Simulation summary

r2SCAN gives tetragonal Na₃Mn₂NiAs₃ (P4/nmm, #129) a formation enthalpy of -0.59 eV per atom.
r2SCAN gives tetragonal NaTlRe₂O₈ (I4̄, #82) a formation enthalpy of -1.80 eV per atom.
HSE06 predicts that pyrochlore Lu₂V₂O₇ (Fd3̄m, #227) has a formation enthalpy of -3.12 eV per atom.
r2SCAN gives orthorhombic CaH(NH₂) (Pnma, #62) a formation enthalpy of -0.61 eV per atom.
r²SCAN+D4 gives monoclinic LiH₂PO₄ (P2/c, #13) a formation enthalpy of -1.96 eV per atom. As measured, LiH2PO4 (Pna21) has a formation enthalpy of -1586.6 kJ/mol (298 K).
r²SCAN+rVV10 predicts that triclinic K₂AgBSe₄ (P1̄, #2) has a formation enthalpy of -0.66 eV per atom.
r²SCAN+U+rVV10 gives tetragonal Rb₂FeAuCl₆ (I4/mmm, #139) a formation enthalpy of -1.37 eV per atom.
r²SCAN+U+rVV10 gives tetragonal CsVBr₄ (P4/mbm, #127) a formation enthalpy of -1.33 eV per atom.
rev-vdW-DF2 gives monoclinic KAsSeS (Pm, #6) a formation enthalpy of -0.63 eV per atom.
PBE gives CoFeO3 (R-3) a formation enthalpy of -1.09 eV per atom.
r2SCAN gives tetragonal Li₇AsF₄ (I4/mmm, #139) a formation enthalpy of -2.29 eV per atom.
r2SCAN predicts that monoclinic Ag₆W₄S₁₁ (P2₁/m, #11) has a formation enthalpy of -0.54 eV per atom.